{"formula": "aqueous conversion of [Ru(OH)4(H2O)2] (octahedral, triplet) to [Ru(OH)4(H2O)2] (octahedral, singlet)", "xc": "PBE0-D3(BJ)/SMD//B3LYP-D4 with no outer waters", "remark": "not checked against measurements", "standard Gibbs energy change at 25 °C [kJ/mol]": 33.4}
{"formula": "gas-phase reaction Zr(OEt)4 + H2O → Zr(OH)(OEt)3 + EtOH", "xc": "transition-state theory on r²SCAN-D4//PBE0-D3(BJ)", "remark": "not checked against measurements; the saddle lies below the separated products; the reactants first form a complex; the barrier from the reactants' complex may be much higher", "log10 of the rate per molecule in s⁻¹ under 100 Pa of the co-reactant (200 °C)": 3.8, "log10 of the rate per molecule in s⁻¹ under 100 Pa of the co-reactant (300 °C)": 3.5, "log10 of the rate per molecule in s⁻¹ under 100 Pa of the co-reactant (400 °C)": 3.3}
{"formula": "gaseous W(O)Me", "case": "name: methyloxotungsten", "xc": "r²SCAN-D4//ωB97X-D3(BJ)", "remark": "the doublet is spin-contaminated, so the true gap may differ much", "electronic energy of the doublet relative to the quartet [eV]": 0.13}
{"formula": "non-crystalline SiO2 carrying 4.1 OH per nm² of surface", "case": "Hf atom (bonded to 4 I, and to 2 O of the surface) of intact adsorbed HfI4, at a coverage of 0.69/nm²", "xc": "r²SCAN+rVV10", "remark": "one small patch, and a learned potential made the glass; the surface is metastable, as it has a lower form", "shortest bond length Hf-I [Å]": 2.69, "longest bond length Hf-I [Å]": 2.82, "shortest bond length Hf-O (to the surface) [Å]": 2.27, "longest bond length Hf-O (to the surface) [Å]": 2.30, "height above the adsorbate-free surface's top heavy atom [Å]": 0.9}
{"formula": "WF6 on the (0001) surface of θ-TaN with a full NH layer in the positions of the next N", "case": "1.12 intact molecules per nm²", "xc": "rev-vdW-DF2", "remark": "not checked against measurements; an idealized termination", "adsorption energy (negative if bound) [eV]": -0.82}
{"formula": "clean W(110) surface", "case": "HfCl4 adsorbed on a full inhibitor layer of trichloro(propyl)silane (bound by Si(nPr)Cl3 → SiC3H7* + 3 Cl*; 1.3 per nm²), less one molecule per cell,, 1.48 nm² periodic slab, gas held at 10 Pa", "xc": "transition-state theory on optB88-vdW//r²SCAN+rVV10", "remark": "not checked against measurements; with estimated vibrations", "log10 of the equilibrium fractional coverage by the intact molecule, ignoring reactions (250 °C)": 0.0}
{"formula": "COS adsorbed on Ru(0001), with a quarter layer of O in hcp hollows (2×2)", "case": "coverage 0.99 per nm², intact", "xc": "rev-vdW-DF2", "remark": "not checked against measurements; partly dissociated, with a bond stretched by over 18%; at best metastable, as a reacted form is lower in r2SCAN+rVV10", "adsorption energy (negative if bound) [eV]": -1.68}
{"formula": "β-Si3N4(0001) surface with 6.0 NH2/nm² and 6.0 NH/nm²", "case": "reaction N-H* + N-HfCl3* → (N)2HfCl2* + HCl (later ligand exchange; following N-H* + HfCl4 → N-HfCl3* + HCl; the grafted Hf is bonded to one N and three NH2 of the surface), A = 1.50 nm² per surface cell", "xc": "RPBE//r²SCAN+rVV10", "remark": "not checked against measurements", "reaction energy (to the separated products) [eV]": 0.91, "reaction energy (to the adsorbed products, before desorption) [eV]": 0.79, "desorption energy of the gaseous product [eV]": 0.12}
{"formula": "Mo(110)-(2×1)-O (θ = 1/2, 3-fold hollow sites)", "case": "I atom (bonded to 3 Mo of the surface; one of 2 alike) of reacted SiH2I2 (split into SiH2 (on O) and 2 × I (on Mo)), at a coverage of 0.89/nm²", "xc": "RPBE ΔSCF on r²SCAN+rVV10 geometries", "remark": "not checked against measurements; other products may be lower", "core-level I 3d5/2 binding-energy shift (relative to I bonded to Si in gaseous SiH2I2, after adding the adsorbate-free surface's work function) [eV]": -2.02}
{"formula": "surface step CH2CC* + O* → CHCC* + OH* on the (111) face of nickel", "xc": "RPBE//rev-vdW-DF2", "remark": "not checked against measurements", "reaction energy (each species adsorbed separately) [eV]": 0.50}
{"formula": "Cu", "sg": "Fm-3m", "case": "adsorbed atomic O on the (111) surface, unreconstructed, with the B step (close-packed, with a triangular microfacet), on the vicinal (332) surface with terraces 11.7 Å wide, one O per 7.6 Å of step", "xc": "PBEsol", "remark": "not checked against measurements", "binding energy to the step (from its best terrace site to its best step site, positive if it gathers at steps) [eV]": 0.29, "change in the step energy per length (on moving the O from the terrace to the step) [meV/Å]": -38, "log10 of the ratio of its best step site's occupancy to its best terrace site's (dilute Boltzmann estimate at 25 °C)": 4.9, "log10 of the ratio of its best step site's occupancy to its best terrace site's (dilute Boltzmann estimate at 200 °C)": 3.1, "log10 of the ratio of its best step site's occupancy to its best terrace site's (dilute Boltzmann estimate at 400 °C)": 2.2}
{"formula": "gaseous SiMe(CF3)", "case": "name: methyl(trifluoromethyl)silicon", "xc": "ωB97M-V//ωB97X-D3(BJ)", "change in the cation's energy on relaxing from the neutral's geometry [eV]": -0.48, "change in the anion's energy on relaxing from the neutral's geometry [eV]": -0.17}
{"formula": "an O vacancy in amorphous In-Ga-Zn oxide (In:Ga:Zn = 1:1:4)", "case": "156-atom sample no. 2", "xc": "HSE06 (relaxed in HSE06) + transition-state theory with r²SCAN prefactors", "remark": "a learned potential made the glass; not checked against measurements; corrected for the glass's own relaxation", "log10 of the defect's diffusivity in cm²/s (at 400 °C, Fermi level at the conduction band minimum, with trapping at charge 0)": -10.7}
{"formula": "3C-SiC", "case": "vacancy on the silicon sublattice paired with a nitrogen substitutional on carbon, 3C polytype, charge 0, spin 3/2, about C3v symmetry, nucleus: C with 4 Si at 1.88 to 1.90 Å, 2.91 Å from the atom with the most spin, mean of 3 alike", "xc": "HSE06", "remark": "a state with opposed spins is lower; not HSE06's ground state", "isotropic ¹³C hyperfine coupling a [MHz]": 6.28, "axial ¹³C hyperfine coupling b (A∥ = a + 2b) [MHz]": 1.62, "net spin on the atom (in its Voronoi cell) [electrons]": 0.043, "net s spin on the atom (in its PAW sphere) [electrons]": 0.003, "net p spin on the atom (in its PAW sphere) [electrons]": 0.024}
{"formula": "clean AlAs(110)", "case": "band of the skeletal bend at C bonded to As and three C (mixed with the C-C stretch of CH3 bonded to C; rock of CH3 bonded to C; the highest in wavenumber of 3 such; 2 modes per cell) at the reacting site after the step AsH2C(CH3)3(g) → AsHC(CH3)3* + H* (at two bonded surface atoms (bare Al and bare As)), in-plane cell area of 1.4 nm²", "xc": "rev-vdW-DF2", "remark": "the product may have lower forms", "harmonic wavenumber (intensity-weighted mean) [cm-1]": 1197}
{"formula": "mono-Cl-terminated Si(100)-(2×1) (one Cl bonded to each dimer atom)", "case": "etch step (*Ge)(*Si)(*SiCl)SiCl + Cl2(g) → (*Ge)(*Si)SiCl2 + *SiCl2 (Cl2 breaking the Si-Si dimer bond; Ge in place of one of the site's Si neighbours), surface area of 1.18 nm² per cell", "xc": "r²SCAN+rVV10", "zero-point correction to the adsorption energy before reaction [eV]": 0.01, "zero-point correction to the reaction energy (from the separated reactants to the product) [eV]": 0.05}
{"formula": "transition state 3 in the aqueous-phase In–P scission of the InP model cluster InCl2(H2O)-PH2 by HBr", "case": "3 further explicit waters, etchant at 1 mol/L, its parts already together, a path on which the metal first binds the new group; at this point: In-P breaks", "xc": "ωB97M-V/SMD//B3LYP-D4", "In-P Wiberg bond order (bond to the leaving group)": 0.08, "intrinsic atomic orbital charge on the central In [e]": 1.14, "intrinsic atomic orbital charge on the leaving P [e]": 0.05}
{"formula": "NH2 adsorbed on fluorinated monoclinic HfO2(-111), with 18.3 F per nm²", "case": "coverage 0.76 per nm², intact", "xc": "RPBE-D3//r²SCAN+rVV10", "remark": "not checked against measurements; the surface is metastable, as it has a lower form; a bond of the surface opens", "adsorption energy (negative if bound) [eV]": -0.83}
{"formula": "amorphous InGaZnO4 (cooled at 3 K/ps)", "case": "In atom (bonded to 6 O at 2.07 to 2.29 Å), defect-free, quenched sample 3", "xc": "LAK on r²SCAN geometries", "remark": "such values missed their lab check, which had only other elements; a learned potential made the glass", "quadrupole coupling C_Q of ¹¹⁵In [MHz]": 198}
{"formula": "isolated Ti atom on a suspended pristine 1H-MoS2 monolayer", "case": "at the relaxed adatom position", "xc": "r²SCAN+rVV10", "remark": "this method missed its lab check", "distance from the sheet's mid-plane [Å]": 2.96}
{"formula": "monoclinic (P21/c) HfO2 with Ba on 3.12% of the cation sites and compensating vacancies on 1.56% of the O sites", "case": "clamped to the polar phase's (111) plane at 0% biaxial strain, in its own lowest orientation, one quasi-random Hf31BaO63 cell", "xc": "LDA", "remark": "not checked against measurements; the monoclinic phase is strongly distorted", "theoretical band gap (counting any defect levels) [eV]": 3.87}
{"formula": "interstitial O at the coincidence interface of Al-terminated θ-CuAl2(001) with TiN(001)", "case": "energetically preferred interstitial site, solute coverage of one atom per 0.72 nm², surface unit cells matched 1:4, relative rotation 0°, 0.3% and 0.3% strain on TiN", "xc": "r2SCAN", "remark": "not checked against measurements; an idealized interface, with no sites tried inside the TiN", "segregation energy from an interstitial site in bulk CuAl2 (negative if bound) [eV]": -0.26}
{"formula": "wurtzite GaN", "sg": "P63mc", "case": "Ge on N's site, charge +1, spin 1, about C3v symmetry", "xc": "DD-PBE0 on HSE06 geometries", "net spin on all the Ga atoms [electrons]": 0.44, "net spin on all the Ge atoms [electrons]": 0.80, "net spin on all the N atoms [electrons]": 0.76}
{"formula": "gaseous MoMeCl5", "case": "name: pentachloro(methyl)molybdenum", "xc": "binary-encounter-Bethe (BEB) theory on Hartree-Fock orbitals with an ωB97M-V threshold", "remark": "not checked against measurements; Hartree-Fock's electronic state may differ from DFT's", "peak total electron-impact ionization cross section [Å²]": 21.7, "electron energy at the peak of the ionization cross section [eV]": 73}
{"formula": "gas-phase dissociation SiH3(OtBu) → SiH3 + OtBu", "xc": "r²SCAN-D4//ωB97X-D3(BJ)", "remark": "not checked against measurements", "bond dissociation energy at 0 K [eV]": 4.40}
{"formula": "the reaction Ti(N(CH3)2)2(Cp)* → Ti(N(CH3)2)2* + (Cp)* on Si-terminated C54-TiSi2(111)", "xc": "harmonic transition-state theory on rev-vdW-DF2", "remark": "this method missed its lab check on barriers; the barrier may be too low, as DFT didn't follow the whole path; DFT didn't follow the whole path", "log10 of the forward rate constant in s⁻¹ (200 °C)": 1.2, "log10 of the forward rate constant in s⁻¹ (300 °C)": 3.5, "log10 of the forward rate constant in s⁻¹ (400 °C)": 5.1}
{"formula": "surface reaction CCHCHCHC(ads) → CHCHCHC(ads) + C(ads) on oxygen-covered Rh(111) (6.0 O atoms/nm²)", "case": "in-plane cell area 1.01 nm²", "xc": "harmonic transition-state theory on optB88-vdW//rev-vdW-DF2", "remark": "the same calculation in rev-vdW-DF2 missed its lab check on clean surfaces' barriers", "log10 of the forward rate constant in s⁻¹ (200 °C)": -7.0, "log10 of the forward rate constant in s⁻¹ (300 °C)": -3.6, "log10 of the forward rate constant in s⁻¹ (400 °C)": -1.2, "log10 of the backward rate constant in s⁻¹ (300 °C, per site at unit coverages)": 5.2}
{"formula": "gaseous TaCl3⁺", "case": "doublet, cation of: tantalum trichloride", "xc": "ωB97X-D3(BJ)", "Ta-Cl distance (center to ligand) [Å]": 2.202, "Cl-Ta-Cl angle [degrees]": 120}
{"formula": "an isolated pair of neutral Ne and Ir atoms", "case": "lowest electronic state found, relative to the separate atoms", "xc": "scalar-relativistic r²SCAN", "remark": "not checked against measurements; lacks spin-orbit coupling, which matters here", "interaction energy (0.9 Å apart) [eV]": 133.2, "interaction energy (1 Å apart) [eV]": 83.73, "interaction energy (1.1 Å apart) [eV]": 52.43, "interaction energy (1.2 Å apart) [eV]": 32.67, "interaction energy (1.3 Å apart) [eV]": 20.38, "interaction energy (1.4 Å apart) [eV]": 12.85}
{"formula": "non-crystalline In2O3", "case": "In atom (with a share of the trapped electrons; neighbours O at 2.19, 2.21, 2.32, 2.36 and 2.38 Å; nearest metal In at 2.89 Å; 3.18 Å from the defect) at interstitial H (charge -1; as a hydroxyl; nearest metals In at 2.7 Å, In at 2.7 Å, In at 2.8 Å, In at 3.0 Å and In at 3.1 Å)", "xc": "LAK ΔSCF on r²SCAN geometries", "remark": "not checked against measurements; a learned potential made the glass; it may ionize in a larger cell; metals trap two of the electrons, and in HSE06 such forms are almost never as stable as charge +1; without the cell's charged background, about 0.2 eV higher per unit of positive charge", "core-level In 3d binding-energy shift (relative to its element's mean in the defect-free film) [eV]": -0.22}
{"formula": "orthorhombic HfAl", "sg": "Cmcm", "case": "at stoichiometry", "xc": "PBEsol + transition-state theory with r²SCAN vibrations", "remark": "the same calculation in r2SCAN missed its lab check on diffusion in compounds; a lower path may exist", "Arrhenius activation energy at 300 °C of the net-transport (not tracer) diffusivity of Al (along b) [eV]": 4.55, "log10 of the net-transport (not tracer) diffusivity of Al in cm²/s at 100 °C (along b)": -61.0, "log10 of the net-transport (not tracer) diffusivity of Al in cm²/s at 300 °C (along b)": -39.5, "log10 of the net-transport (not tracer) diffusivity of Al in cm²/s at 400 °C (along b)": -33.6}
{"formula": "H2 on Ir(111) with 2.5 preadsorbed MeCp ligands per nm²", "case": "in-plane cell area 1.61 nm²", "xc": "rev-vdW-DF2", "remark": "this method missed its lab check on clean surfaces", "adsorption energy (negative if bound) [eV]": -0.07}